Computed values

Formula, Space group, Method, θ_D from the mean sound velocity [K]
Ti₃Co₃SiGe₂, P6̄, MACE-MPA-0 (machine-learned potential), 457.4